Computed values

Ag2Ga2TeS3 (C2) was studied in r²SCAN, where its band center of the strongest IR absorption equals 304 cm^-1, its highest infrared intensity among the vibrational modes equals 455 km/mol, its combined IR intensity of all vibrational modes equals 2142 km/mol and its maximum polar-mode LO frequency ωLO equals 371 cm^-1.

BiInTeO6 (P-31c) was studied in r²SCAN, where its band center of the strongest IR absorption equals 374 cm^-1, its highest infrared intensity among the vibrational modes equals 1927 km/mol, its combined IR intensity of all vibrational modes equals 8766 km/mol and its maximum polar-mode LO frequency ωLO equals 687 cm^-1.

YPSe4 (P-1, no. 2) was studied in r²SCAN+rVV10 and r²SCAN, where its band center of the strongest IR absorption equals 464 cm^-1, its highest infrared intensity among the vibrational modes equals 307 km/mol, its combined IR intensity of all vibrational modes equals 1220 km/mol and its maximum polar-mode LO frequency ωLO equals 481 cm^-1.

Within r²SCAN, sodium calcium pyrophosphate (P-1, no. 2) is found to have a band center of the strongest IR absorption of 1109 cm^-1, a highest infrared intensity among the vibrational modes of 1384 km/mol, a combined IR intensity of all vibrational modes of 6628 km/mol and a maximum polar-mode LO frequency ωLO of 1206 cm^-1.

Within r²SCAN, CaSn2O5 (P-1, no. 2) is found to have a band center of the strongest IR absorption of 500 cm^-1, a highest infrared intensity among the vibrational modes of 754 km/mol, a combined IR intensity of all vibrational modes of 5648 km/mol and a maximum polar-mode LO frequency ωLO of 743 cm^-1.

Sr2FeO3Cl (P4/nmm, no. 129) was studied in r²SCAN+U and HSE06, where its band center of the strongest IR absorption equals 303 cm^-1, its highest infrared intensity among the vibrational modes equals 1869 km/mol, its combined IR intensity of all vibrational modes equals 4489 km/mol and its maximum polar-mode LO frequency ωLO equals 687 cm^-1.

Within r²SCAN, Tb3ONSe2 (C2/m) is found to have a band center of the strongest IR absorption of 361 cm^-1, a highest infrared intensity among the vibrational modes of 1339 km/mol, a combined IR intensity of all vibrational modes of 5532 km/mol and a maximum polar-mode LO frequency ωLO of 672 cm^-1.

lithium orthoantimonate (P2/c, no. 13) was studied in r²SCAN, where its band center of the strongest IR absorption equals 321 cm^-1, its highest infrared intensity among the vibrational modes equals 872 km/mol, its combined IR intensity of all vibrational modes equals 4777 km/mol and its maximum polar-mode LO frequency ωLO equals 764 cm^-1.

lanthanum selenate (R-3c, no. 167) was studied in r²SCAN, where its band center of the strongest IR absorption equals 857 cm^-1, its highest infrared intensity among the vibrational modes equals 5924 km/mol, its combined IR intensity of all vibrational modes equals 11810 km/mol and its maximum polar-mode LO frequency ωLO equals 976 cm^-1.

Within r²SCAN, Ca2ZnAsP (Cmc2_1, no. 36) is found to have a band center of the strongest IR absorption of 280 cm^-1, a highest infrared intensity among the vibrational modes of 471 km/mol, a combined IR intensity of all vibrational modes of 2201 km/mol and a maximum polar-mode LO frequency ωLO of 331 cm^-1.

Within r²SCAN, FeAsSe (P21/c) is found to have a band center of the strongest IR absorption of 290 cm^-1, a highest infrared intensity among the vibrational modes of 820 km/mol, a combined IR intensity of all vibrational modes of 2404 km/mol and a maximum polar-mode LO frequency ωLO of 374 cm^-1.

Within r²SCAN, Na3RhH6 (Pnma, no. 62) is found to have a band center of the strongest IR absorption of 1488 cm^-1, a highest infrared intensity among the vibrational modes of 2976 km/mol, a combined IR intensity of all vibrational modes of 8744 km/mol and a maximum polar-mode LO frequency ωLO of 2006 cm^-1.

inverse weberite MnVF5·2H2O was studied in r²SCAN+U and HSE06, where its band center of the strongest IR absorption equals 3638 cm^-1, its highest infrared intensity among the vibrational modes equals 1865 km/mol, its combined IR intensity of all vibrational modes equals 6804 km/mol and its maximum polar-mode LO frequency ωLO equals 3680 cm^-1.

MgZrPd2Sb2 (I-42d, no. 122) was studied in r²SCAN, where its band center of the strongest IR absorption equals 198 cm^-1, its highest infrared intensity among the vibrational modes equals 554 km/mol, its combined IR intensity of all vibrational modes equals 1246 km/mol and its maximum polar-mode LO frequency ωLO equals 228 cm^-1.

Within r²SCAN, ScInO3 (P6_3/mmc, no. 194) is found to have a band center of the strongest IR absorption of 315 cm^-1, a highest infrared intensity among the vibrational modes of 1395 km/mol, a combined IR intensity of all vibrational modes of 4372 km/mol and a maximum polar-mode LO frequency ωLO of 734 cm^-1.

BaNbVO6 (P3, no. 143) was studied in r²SCAN, where its band center of the strongest IR absorption equals 601 cm^-1, its highest infrared intensity among the vibrational modes equals 5213 km/mol, its combined IR intensity of all vibrational modes equals 10518 km/mol and its maximum polar-mode LO frequency ωLO equals 836 cm^-1.